Computed values

| Formula | System | Method | Remark | Result |
|---|---|---|---|---|
| monoclinic hafnium dioxide | Vac_O–Vac_O pair, charge -2, on the O site with 4 Hf at 2.14 to 2.25 Å, atom: Hf with 5 O at 2.07 to 2.33 Å, 2.0 Å from the defect | PBEsol ΔSCF on r2SCAN geometries | such values missed their lab check, which had only other elements; the ground state's spin is unsure; the frozen core may make Hf's shifts 10 to 20% too large | ΔE_B(Hf 4f) relative to the perfect crystal -2.13 eV |
| layer of (001)-oriented m-HfO₂ with an amorphous SiO₂ underlayer | Hf atom (bonded to 2 H at 1.92 to 2.00 Å and 6 O at 2.09 to 2.57 Å; bonded to the added H; 1.3 Å into the monoclinic HfO2 from the interface) at an O vacancy with added 2 H (charge -2; 1.2 Å into the monoclinic HfO2 from the interface) in a stack | HSE06 ΔSCF | atoms' shifts narrowly missed their lab check; one small model of the interface; the frozen core made Hf's shifts 21% too large in test molecules | defect-induced shift in the Hf 4f binding energy of the same atom -2.71 eV |